{"formula": "Nb2Ta4C5", "sg": "C2/m", "case": "Cl substituting for C (site 3 of 3), 6.67% Cl", "xc": "r²SCAN+SOC", "electronic density of states near the Fermi level (within about 0.4 eV) [states/eV per atom]": 0.324}
{"formula": "SrLa4Te5", "sg": "I4/mmm", "case": "neutral Te vacancy (next to 2 La and 4 Sr), 30-atom cell", "xc": "r2SCAN", "electronic density of states near the Fermi level (within about 0.4 eV) [states/eV per atom]": 0.661}